At the PBEsol at r2SCAN's lattice level, the N–H complex (N_O–H_i) in rutile germanium oxide (q = 0, point group Cs) shows a H...O separation between the hydrogen of the defect and the closest acceptor it points towards of 1.919 Å and a bond length r(N–H) in the defect centre of 1.037 Å. According to PBEsol, As on O's site in monoclinic HfO2 [P21/c] (threefold O site, charge +5, As relaxed off the site, like an interstitial beside a vacancy) has a 4th shortest As···O contact distance among O atoms adjacent to As or to its initial position of 2.10 Å, an As–O stretching force constant for the 4th nearest O among the neighbors of As and of its initial site of 0.6 eV/Å², a distance r(As–Hf) to the nearest Hf (counting atoms neighbouring As or its initial position) of 2.67 Å, an As–Hf bond-stretching force constant (closest Hf atom among the neighbours of As and of its original site) of 9.1 eV/Å², an arsenic–hafnium separation (2nd closest Hf atom neighbouring As or its initial position) of 3.09 Å and an As–Hf bond-stretching force constant k (2nd closest Hf among the neighbours of As and of its original site) of 4.1 eV/Å².